Simulation summary

Task: estimate the HSE06 ΔSCF result for a Si atom (bonded to 1 F at 1.57 Å and 3 O at 1.60 Å; bonded to the added F; 3.7 Å into the amorphous SiO2 from the interface) at an O dangling bond (backed by one Si) with F in place of the O (charge 0; 3.9 Å into the amorphous SiO2 from the interface) in a stack of SiO$_2$ on (001)-oriented Si (remark: atoms' shifts narrowly missed their lab check; one small model of the interface; the frozen core made Si's shifts 12% too large in test molecules; includes this model's interface dipole).
Answer: Si 2p XPS chemical shift from the mean binding energy inside the defect-free silicon 4.33 eV

Q: What does rev-vdW-DF2 give for Al(CH3)Cl adsorbed on Al/Co-terminated CoAl(110)?
A: The nearest-neighbour Al_ads–Co_surf distance is 2.26 Å, the nearest-neighbor distance from adsorbate Al to surface Al is 3.03 Å, the nearest-neighbour Cl_ads–Co_surf distance is 2.40 Å, the Al-C bond length of the adsorbed species is 1.96 Å, the C-H bond length of the adsorbed species is 1.10 Å and the Al-Cl bond length of the adsorbed species is 2.29 Å.

Q: What does r²SCAN+rVV10 give for a loss peak (mostly the scissor of NH2 bonded to Si) in the infrared difference spectrum (after less before, reacting groups only, field normal to the surface, 20 cm-1 line width) of the step N-MoF5* + N2H4 → N-MoF4(NHNH2)* + HF (earlier: MoF6 binds at N-H and loses F as HF; one surface proton had also moved) on β-phase Si$_3$N$_4$ (0001) surface with areal densities of 6.0 NH$_2$/nm² and 6.0 NH/nm² (cell area 1.5 nm²) (remark: such values missed their lab check in r2SCAN+rVV10; the product may have lower forms)?
A: The ω$_{harm}$ is 1554 1/cm.

Task: estimate the RPBE//rev-vdW-DF2 result for the reaction Ni(dmap)2(g) + 2 SiH3Cl(g) → NiSi2(s) + CH3N(CH3)CH2C(CH3)O(g) + CH3CHCH2(g) + CH3NCH2(g) + 2 H2(g) + 2 HCl(g) + H2O(g) (dmap: 1-dimethylamino-2-propoxide) (remark: this method missed its lab check, putting depositions too far uphill).
Answer: ΔE$_{el}$ for the reaction 0.56 eV, Gibbs free energy change at 200 °C for gaseous reactants and products each at 1 bar -3.66 eV, Gibbs free energy change at 300 °C for gaseous reactants and products each at 1 bar -4.45 eV and Gibbs free energy change at 400 °C for gaseous reactants and products each at 1 bar -5.25 eV

Task: estimate the DFT (r2SCAN) result for Mo at the coincidence boundary between Ru (0001) and WC-prototype TaN (0001) terminated by Ta (one impurity atom per 1.01 nm², near-coincidence match of 16:13 surface cells, in-plane rotation 13.9°, misfit accommodated by straining TaN 2.2% and 2.2%) (remark: not checked against measurements; an idealized interface, with no sites tried inside the TaN).
Answer: lowest segregation energy, referenced to a substitutional site in bulk Ru (negative values favour segregation) -0.12 eV

Q: What does HSE06-D3(BJ)//r²SCAN+rVV10 give for the reaction SiH2Cl2(g) + H* → SiH2Cl* + HCl(g) (exchange with a surface group; the two bonds swap partners) at a surface Ge atom on Ge(111)-H surface (1.25 nm² surface cell) (remark: not checked against measurements)?
A: The E$_{ads}$ of the unreacted molecule (negative = bound) is -0.34 eV, the reaction energy from separated reactants to separated products is 0.30 eV, the E$_{rxn}$ with the gaseous product still adsorbed, relative to the separated reactants is 0.04 eV and the energy required to desorb the gaseous product is 0.25 eV.

Task: estimate the rev-vdW-DF2 result for butanal adsorbed on bare Ru(0001) (molecular adsorption, coverage 0.99 nm⁻²).
Answer: shortest interfacial C-Ru bond, adsorbate C to substrate Ru 2.18 Å

Task: estimate the HISS result for F_O in a-Ga$_2$O$_3$ (at the oxygen site whose three bonds to gallium measured 1.83, 1.90 and 1.93 Å before defect formation) (remark: a learned potential made the glass; not checked against measurements; one site in one model; includes a lasting rearrangement of the glass).
Answer: trap depth E$_c$ − E$_t$ (−/+) 0.36 eV

Q: What does harmonic transition-state theory on RPBE//rev-vdW-DF2 give for Cl atom transfer from adsorbed AlClF to the Al-terminated Al$_3$Ti(110) surface, leaving AlF*?
A: The 200 °C forward rate constant, log10(k/s⁻¹) is 8.3, the 300 °C forward rate constant, log10(k/s⁻¹) is 9.2, the 400 °C forward rate constant, log10(k/s⁻¹) is 9.7 and the base-10 logarithm of the per-site reverse rate constant in s⁻¹ at 300 °C and unit coverages is 12.0.

Task: estimate the r²SCAN-D4//ωB97X-D3(BJ) result for the gas-phase dissociation SiMeBr3 → SiMeBr2 + Br (remark: not checked against measurements).
Answer: D_0 3.86 eV

Task: estimate the PBE0-D3(BJ)//ωB97X-D3(BJ) result for the gas-phase ion-pair formation e⁻ + AlMe2(SiMe3) → AlMe2⁺ + SiMe3⁻ + e⁻ (remark: not checked against measurements).
Answer: thermochemical threshold at 0 K 8.30 eV

Task: estimate the DFT (r2SCAN) result for an In atom (bonded to 5 O; 2.59 Å from the defect) at interstitial H (charge +1; as a hydroxyl; nearest metals Zn at 2.5 Å, Ga at 2.5 Å, In at 2.6 Å, In at 3.4 Å and In at 3.4 Å) in amorphous-phase InGaZnO$_4$ (remark: such values missed their lab check, which had only other elements; a learned potential made the glass).
Answer: ¹¹⁵In NQCC (C_Q) 240 MHz and η$_Q$ 0.17